Simulation summary

C (Fd-3m), W on C's site, net spin 0 μB at charge -2 and 1 μB at charge -3
functional: HISS
remark: an unsure charge correction; such values missed their lab check
vertical photoionization energy for electron emission from charge state -3: 0.71 eV
E_em for hole capture at q = -3 (vertical, if radiative): 5.31 eV

zircon-type HfSiO4, antimony incorporated on the hafnium sublattice, total spin moment of 0 μB in the -3 charge state and 1 μB in the -4 charge state
functional: DD-r2SCAN
remark: one charge is never the lowest (negative U); such values missed their lab check
vertical photoionization energy for electron emission from charge state -4: 2.75 eV
E_em for hole capture at q = -4 (vertical, if radiative): 5.83 eV

β-Ga2O3 (C2/m), Pb on Ga's site, on the Ga site with 6 O neighbours at a mean 2.00 Å, net spin 1 μB at charge 0 and 0 μB at charge -1
functional: HSE06
remark: one charge is never the lowest (negative U); such energies were too low in their lab check
vertical photoionization energy for electron emission from charge state -1: 1.95 eV

rutile (TiO2), platinum incorporated on the titanium sublattice, total spin moment of 0 μB in the 0 charge state and 1 μB in the -1 charge state
functional: DD-r2SCAN
remark: depends on the cell's size; such values missed their lab check
vertical photoionization energy for electron emission from charge state -1: 1.37 eV

cubic Y2O3, silicon incorporated on the yttrium sublattice, at the Y site with 6 O neighbors (average distance 2.28 Å), spin moment 1 μB in the 0 charge state and 0 μB in the -1 charge state, with the -1 charge state in a metastable structure
functional: HSE06
remark: one charge is never the lowest (negative U); a lower electronic state was found; such energies were too low in their lab check
vertical photoionization energy for electron emission from charge state -1: 1.00 eV

Si2N2O (Cmc21), antisite oxygen on the nitrogen sublattice, total magnetic moment 0 μB for q = -1 and 1 μB for q = -2, metastable configuration at q = -2
functional: HSE06
remark: one charge is never the lowest (negative U); one charge would lose its carrier to a band; such energies were too low in their lab check
vertical photoionization energy for electron emission from charge state -2: 1.84 eV
E_em for hole capture at q = -2 (vertical, if radiative): 4.76 eV

MgO (Fm-3m), technetium incorporated on the magnesium sublattice, total spin moment of 1 μB in the 0 charge state and 0 μB in the -1 charge state
functional: r2SCAN
remark: such energies were too low in their lab check
vertical photoionization energy for electron emission from charge state -1: 2.34 eV
E_em for hole capture at q = -1 (vertical, if radiative): 3.35 eV
vertical optical ionization energy, hole to the valence band, initial charge state 0: 5.66 eV

tetragonal SrTiO3 (I4/mcm), palladium incorporated on the titanium sublattice, total spin moment of 1 μB in the -1 charge state and 2 μB in the -2 charge state
functional: HSE06
remark: depends on the cell's size; may include a distortion of the host itself; such energies were too low in their lab check
vertical photoionization energy for electron emission from charge state -2: 2.27 eV
E_em for hole capture at q = -2 (vertical, if radiative): 1.08 eV

alpha-quartz SiO2, defect pair of zirconium incorporated on the silicon sublattice and zirconium incorporated on the silicon sublattice, total magnetic moment 0 μB for q = 0 and 1 μB for q = -1, metastable configuration at q = -1
functional: HISS
remark: the same atoms are lower as another defect; the pair isn't bound at some charges; such values missed their lab check
vertical photoionization energy for electron emission from charge state -1: 2.31 eV
E_em for hole capture at q = -1 (vertical, if radiative): 6.67 eV

baddeleyite-type HfO2, defect pair of silicon incorporated on the hafnium sublattice and silicon incorporated on the hafnium sublattice, total spin moment of 0 μB in the 0 charge state and 1 μB in the -1 charge state
functional: DD-r2SCAN
remark: one charge is never the lowest (negative U); such values missed their lab check
vertical photoionization energy for electron emission from charge state -1: 3.88 eV

A-La2O3, carbon incorporated on the oxygen sublattice, total magnetic moment 0 μB for q = +6 and 1 μB for q = +5, metastable configuration at q = +6
functional: r2SCAN
remark: one charge is never the lowest (negative U); an unsure charge correction; the host also self-traps holes; such energies were too low in their lab check
vertical optical ionization energy, hole to the valence band, initial charge state +6: 3.44 eV

alpha-Al2O3 (R-3c), defect pair of a missing oxygen atom and fluorine incorporated on the oxygen sublattice, total spin moment of 0 μB in the -1 charge state and 1 μB in the -2 charge state
functional: HISS
remark: the same atoms are lower as another defect; such values missed their lab check
vertical photoionization energy for electron emission from charge state -2: 2.31 eV
E_em for hole capture at q = -2 (vertical, if radiative): 7.14 eV

Ge-I, defect pair of nitrogen on a lattice site and boron on a lattice site, total spin moment of 2 μB in the -2 charge state and 1 μB in the -3 charge state
functional: r2SCAN
remark: one charge is never the lowest (negative U); the spin is unsure; a lower electronic state was found; it has rearranged away from the named sites; the pair isn't bound at some charges; one charge would lose its carrier to a band; such energies were too low in their lab check
vertical photoionization energy for electron emission from charge state -3: 0.06 eV
E_em for hole capture at q = -3 (vertical, if radiative): 0.38 eV

monoclinic ZrO2 (P21/c), Mn on Zr's site, net spin 4 μB at charge +1 and 3 μB at charge 0
functional: DD-r2SCAN
remark: the spin is unsure; the host also self-traps holes; such values missed their lab check
vertical optical ionization energy, hole to the valence band, initial charge state +1: 2.30 eV

HfZrO4 (Pc), vacancy of O next to interstitial H, on the O site with 1 Hf + 2 Zr neighbours at a mean 2.11 Å, net spin 0 μB at charge +1 and 1 μB at charge 0
functional: r2SCAN
remark: one charge is never the lowest (negative U); such energies were too low in their lab check
vertical photoionization energy for electron emission from charge state 0: 1.20 eV

diamond cubic Si (Fd-3m), C on Si's site next to interstitial Cl, net spin 1 μB at charge 0 and 0 μB at charge -1, in a metastable form at charge 0
functional: DD-r2SCAN
remark: it has rearranged away from the named sites; such values missed their lab check
vertical photoionization energy for electron emission from charge state -1: 0.34 eV
E_em for hole capture at q = -1 (vertical, if radiative): 0.81 eV

cubic GaP, missing phosphorus atom, total spin moment of 0 μB in the -1 charge state and 1 μB in the -2 charge state
functional: HISS
remark: one charge is never the lowest (negative U); such values missed their lab check
vertical photoionization energy for electron emission from charge state -2: 0.45 eV
E_em for hole capture at q = -2 (vertical, if radiative): 2.09 eV

bixbyite In2O3 (Ia-3), tellurium incorporated on the oxygen sublattice, total spin moment of 1 μB in the +5 charge state and 0 μB in the +4 charge state
functional: r2SCAN
remark: one charge is never the lowest (negative U); it has rearranged away from the named sites; an unsure charge correction; one charge would lose its carrier to a band; the host also self-traps holes; such energies were too low in their lab check
vertical optical ionization energy, hole to the valence band, initial charge state +5: 0.76 eV

2H-AlN, interstitial aluminum, total magnetic moment 1 μB for q = 0 and 0 μB for q = -1, metastable configuration at q = 0
functional: HISS
remark: such values missed their lab check
vertical photoionization energy for electron emission from charge state -1: 2.17 eV
E_em for hole capture at q = -1 (vertical, if radiative): 4.45 eV
vertical optical ionization energy, hole to the valence band, initial charge state 0: 6.59 eV

zinc-blende GaAs, osmium incorporated on the gallium sublattice, total spin moment of 1 μB in the 0 charge state and 2 μB in the -1 charge state
functional: HSE06
remark: the spin is unsure; such energies were too low in their lab check
vertical photoionization energy for electron emission from charge state -1: 0.28 eV
E_em for hole capture at q = -1 (vertical, if radiative): 1.07 eV

argutite (GeO2), mercury incorporated on the germanium sublattice, total spin moment of 1 μB in the -1 charge state and 0 μB in the -2 charge state
functional: r2SCAN
remark: such energies were too low in their lab check
vertical photoionization energy for electron emission from charge state -2: 1.54 eV
E_em for hole capture at q = -2 (vertical, if radiative): 0.96 eV

beta-Si3N4, technetium incorporated on the silicon sublattice, total magnetic moment 0 μB for q = -3 and 1 μB for q = -4, metastable configuration at q = -4
functional: HISS
remark: one charge is never the lowest (negative U); an unsure charge correction; such values missed their lab check
vertical photoionization energy for electron emission from charge state -4: 1.63 eV
E_em for hole capture at q = -4 (vertical, if radiative): 4.99 eV

InGaZnO4 (P2/m), N on O's site next to Zn on Ga's site, with its cations ordered, on the O site with 2 Ga + 2 Zn neighbours at a mean 2.03 Å, net spin 1 μB at charge -1 and 0 μB at charge -2
functional: r2SCAN
remark: the pair isn't bound at some charges; such energies were too low in their lab check
vertical photoionization energy for electron emission from charge state -2: 0.84 eV
E_em for hole capture at q = -2 (vertical, if radiative): 0.95 eV

α-GaN, tantalum interstitial, total magnetic moment 1 μB for q = +2 and 0 μB for q = +1, metastable configuration at q = +1
functional: r2SCAN
remark: the same atoms are lower as another defect; one charge would lose its carrier to a band; such energies were too low in their lab check
vertical photoionization energy for electron emission from charge state +1: 0.34 eV
E_em for hole capture at q = +1 (vertical, if radiative): 2.03 eV

wurtzite ZnO (P63mc), rhenium incorporated on the zinc sublattice, total spin moment of 2 μB in the +3 charge state and 3 μB in the +2 charge state
functional: HSE06
remark: such energies were too low in their lab check
vertical photoionization energy for electron emission from charge state +2: 1.88 eV
E_em for hole capture at q = +2 (vertical, if radiative): 0.66 eV